Simulation summary

## dimolybdenum nitride in I4₁/amd, silicon atoms randomly occupying molybdenum lattice sites, 12.0 per 100 lattice sites, or 18% of the Mo sites, atoms at rest, averaged over directions
PBEsol + Kubo-Greenwood results
remark: not checked against measurements; the perfect host distorts too; even the perfect host changes shape in PBEsol, so it may not keep this structure; a cell changed shape, which a film might not allow
ρ_0: 139 uOhm cm
specific residual resistivity of the defects ρ_0/c: 12 μΩ cm per % of sites

## trititanium aluminide in P6₃/mmc, site-exchange disorder, long-range order parameter 0.00, where 1 is ordered and 0 random, atoms at rest, averaged over directions
LDA + Kubo-Greenwood on PBEsol geometries results
remark: not checked against measurements
ρ_0: 173 uOhm cm

## Rh₂Si in Pnma, silicon atoms randomly occupying rhodium lattice sites, 6.2 per 100 lattice sites, or 9% of the Rh sites, atoms at rest, averaged over directions
PBEsol + Kubo-Greenwood results
remark: not checked against measurements; the perfect host distorts too
ρ_0: 164 uOhm cm
specific residual resistivity of the defects ρ_0/c: 26 μΩ cm per % of sites

## ruthenium aluminide in Pm3̄m, site-exchange disorder, long-range order parameter 0.51, where 1 is ordered and 0 random, atoms at rest, averaged over directions
PBEsol + Kubo-Greenwood results
remark: not checked against measurements; run without spin, though such a defect may be magnetic
ρ_0: 225 uOhm cm

## amorphous Mo35Al65, melt-quenched, atoms at rest
LDA + Kubo-Greenwood on PBEsol geometries results
remark: the same calculation in r2SCAN missed its lab check on glasses; a learned potential made the glass
zero-temperature resistivity: 240 uOhm cm

## zirconium disilicide in Cmcm, vacancies created by randomly removing Zr atoms, 5.9 per 100 lattice sites, or 18% of the Zr sites, atoms at rest, averaged over directions
PBEsol + Kubo-Greenwood results
remark: not checked against measurements
ρ_0: 146 uOhm cm
specific residual resistivity of the defects ρ_0/c: 25 μΩ cm per % of sites

## ruthenium monosilicide in Pm3̄m, randomly distributed O interstitials, 11.8 per 100 lattice sites, atoms at rest, averaged over directions
PBEsol + Kubo-Greenwood results
remark: not checked against measurements; the true value may be far higher, owing to localization; many defects may have changed form on relaxing; a cell changed shape, which a film might not allow
ρ_0: 357 uOhm cm
specific residual resistivity of the defects ρ_0/c: 30 μΩ cm per % of sites

## IrAl in Pm3̄m, chlorine atoms randomly occupying iridium lattice sites, 2.8 per 100 lattice sites, or 6% of the Ir sites, atoms at rest, averaged over directions
r2SCAN + Kubo-Greenwood on PBEsol geometries results
remark: not checked against measurements; the extrapolation to zero broadening is over 20% unsure; spin-orbit coupling, which is left out, would probably raise it; many defects may have changed form on relaxing
ρ_0: 79.4 uOhm cm
specific residual resistivity of the defects ρ_0/c: 28 μΩ cm per % of sites

## tungsten carbide in P6̄m2, silicon atoms randomly occupying tungsten lattice sites, 5.9 per 100 lattice sites, or 12% of the W sites, atoms at rest, averaged over directions
PBEsol + Kubo-Greenwood results
remark: not checked against measurements; the true value may be far higher, owing to localization; some light atoms bonded to each other
ρ_0: 376 uOhm cm
specific residual resistivity of the defects ρ_0/c: 64 μΩ cm per % of sites

## tantalum carbide in Fm3̄m, hydrogen atoms randomly occupying carbon lattice sites, 2.9 per 100 lattice sites, or 6% of the C sites, atoms at rest, averaged over directions
PBEsol + Kubo-Greenwood results
remark: not checked against measurements
ρ_0: 32.8 uOhm cm
specific residual resistivity of the defects ρ_0/c: 11 μΩ cm per % of sites

## YAl in Cmcm, yttrium atoms randomly occupying aluminum lattice sites, 6.2 per 100 lattice sites, or 12% of the Al sites, atoms at rest, averaged over directions
LDA + Kubo-Greenwood on PBEsol geometries results
remark: not checked against measurements; even the perfect host changes shape in PBEsol, so it may not keep this structure; a cell changed shape, which a film might not allow
ρ_0: 151 uOhm cm
specific residual resistivity of the defects ρ_0/c: 24 μΩ cm per % of sites

## tungsten in Im3̄m, phosphorus atoms randomly occupying tungsten lattice sites, 6.0 per 100 lattice sites, atoms at rest, averaged over directions
r2SCAN + Kubo-Greenwood on PBEsol geometries results
remark: not checked against measurements; spin-orbit coupling, which is left out, would probably raise it
ρ_0: 64.5 uOhm cm
specific residual resistivity of the defects ρ_0/c: 11 μΩ cm per % of sites